When Co$_5$Pd$_3$ (No. 156) is calculated with r²SCAN, the formation energy from the elements is 0.0 eV atom⁻¹.
When Pt$_2$CuZn (No. 139) is calculated with r²SCAN+SOC (remark: doubtful: it includes the strain energy of another functional's geometry), the formation energy from the elements is -0.4 eV atom⁻¹.
We ran SCAN on ordered Ba$_{0.5}$Sr$_{0.5}$TaNO$_2$ (No. 8) (remark: doubtful: it includes the strain energy of another functional's geometry) and found that its formation energy from the elements is -2.7 eV atom⁻¹.
We ran PBEsol on Ba$_2$Ca$_7$Se$_3$Te$_6$ (No. 8) and found that its formation energy from the elements is -1.8 eV atom⁻¹.
We ran r²SCAN on HgPb₂SnTe₄ (P2/m, monoclinic) and found that its formation energy from the elements is -0.3 eV atom⁻¹.
When V5Al (Cmmm) is calculated with WC, the formation energy from the elements is -0.1 eV atom⁻¹.
When BaSrO2 (Cmmm) is calculated with optPBE-vdW, the formation energy from the elements is -2.8 eV atom⁻¹.
When CsRb3Ge2Cl6Br2 (Amm2) is calculated with rSCAN (remark: doubtful: it includes the strain energy of another functional's geometry), the formation energy from the elements is -1.6 eV atom⁻¹.